DFT results

1. Cu8Ag in Immm: r2SCAN imaginary dielectric function ε_2 (interband only) at 0.5 eV 26, imaginary dielectric function ε_2 (interband only) at 0.75 eV 5.7, imaginary dielectric function ε_2 (interband only) at 1 eV 2.2, imaginary dielectric function ε_2 (interband only) at 1.25 eV 1.1, imaginary dielectric function ε_2 (interband only) at 1.5 eV 0.75, imaginary dielectric function ε_2 (interband only) at 2 eV 7.2
2. MnSbTe in P3m1: r²SCAN+rVV10 worst-axis resistivity scaling figure of merit ρ_0 × λ 35.1 ×10⁻¹⁶ Ω m²
3. C12H34N2Nd2O26P4 in P-1: r²SCAN+rVV10 V/N 9.4 Å3/atom
4. Au6Ge2Sb in C2/m: r2SCAN first-neighbor distance r(Au–Ge) 2.60 Å, first-neighbor distance r(Au–Sb) 2.76 Å
5. C15H12ClNO5 in P-1: r²SCAN+rVV10 V/N 9.9 Å3/atom
6. Ni9La2Ba in R-3m: r2SCAN modulus of rigidity 36.3 GPa, Young's modulus 98.2 GPa, Poisson's ratio 0.35, density 8.49 g/cm3, inverse volume compressibility 112 GPa, universal anisotropy factor A_U 0.48
7. RuTlO3 in R-3: r²SCAN+rVV10 m* of holes parallel to the (001) plane 0.48 mₑ, hole effective mass along [001] 1.1 mₑ
8. FrSb2Te4 in P-1: r²SCAN+rVV10 first-neighbor distance r(Sb–Te) 2.80 Å, d_NN(Te–Te) 2.81 Å, first-neighbor distance r(Fr–Te) 3.85 Å
9. TiMnCl6 in P-31m: r²SCAN+U+rVV10 electron DOS effective mass 16 mₑ, conduction-band effective DOS at 300 K 1.6e+21 cm^-3, separation between the lowest conduction band and the next one of the same spin 0.12 eV, hole effective mass m_p* 10 mₑ, m_dh* 10 mₑ, effective density of states for holes at T = 300 K 7.9e+20 cm^-3
10. Al2AuCu5 in Pbam: r2SCAN DOS at the Fermi level 0.29 per eV per atom
11. Li3PmSm2Te6 in C2/m: HSE06 (remark: 4f levels left out) calculated smallest valence-to-conduction band separation at the same k-point 2.07 eV, calculated band-gap energy (incl. SOC) 1.11 eV, calculated smallest same-k valence-to-conduction gap with SOC 1.99 eV
12. CmOBr in P4/nmm: r²SCAN+rVV10 total magnetic moment 0.00 μB per formula unit
13. MoWNb6 in Amm2: r2SCAN first-neighbor distance r(Nb–Mo) 2.78 Å, d_NN(Nb–Nb) 2.78 Å, first-neighbor distance r(Nb–W) 2.79 Å
14. RbPtPaS3 in Cmcm: r²SCAN+rVV10 calculated smallest same-k valence-to-conduction gap with SOC 0.60 eV
15. C6H6LaNO8S in P-1: r²SCAN+rVV10 S 3p orbital occupancy per atom 1.2, normalized first moment of the occupied S 3p projected density of states about the VBM -6.48 eV
16. Zn2LiRb3F9 in P-3m1: r2SCAN total magnetic moment per atom 0.07 μB/atom
17. FeNi3B2 in Fmm2: r2SCAN electric field gradient V_zz at Fe 3.53 ×10²¹ V/m², asymmetry parameter of the electric field gradient at Fe 0.83, electric field gradient V_zz at B 0.75 ×10²¹ V/m², asymmetry parameter of the electric field gradient at B 0.06, magnitude of e²qQ/h at the B site 0.736 MHz, maximum boron nuclear quadrupole resonance (NQR) frequency 0.368 MHz
18. TiZr2 in Cmcm: r2SCAN imaginary dielectric function ε_2 (interband only) at 0.5 eV 92, imaginary dielectric function ε_2 (interband only) at 0.75 eV 65, imaginary dielectric function ε_2 (interband only) at 1 eV 59, imaginary dielectric function ε_2 (interband only) at 1.25 eV 42, imaginary dielectric function ε_2 (interband only) at 1.5 eV 32, imaginary dielectric function ε_2 (interband only) at 2 eV 28
19. HgSbI in C2/m: r²SCAN+rVV10 distance to the convex hull 29 meV/atom, atomisation energy per atom 1.85 eV per atom, density 7.07 g/cm3, SOC-corrected formation energy -0.184 eV per atom
20. CrIn2CsF6 in Pnnm: r²SCAN+U ΔE_f -2.58 eV per atom
21. Ni6Sr3Sb4P2 in Immm: HSE06 calculated band-gap energy 0.00 eV
22. PtPd4Ti2 in C2/m: r2SCAN ΔE_f -0.69 eV per atom
23. Pt3Sr7 in Pnma: r2SCAN second-order elastic constant C44 6.0 GPa, second-order elastic constant C55 20.9 GPa, second-order elastic constant C66 17.8 GPa
24. SnPd4Sb in C2/m: r2SCAN mean atoms-in-molecules (AIM) charge on Pd -0.33 e, mean atoms-in-molecules (AIM) charge on Sn 0.77 e, mean atoms-in-molecules (AIM) charge on Sb 0.55 e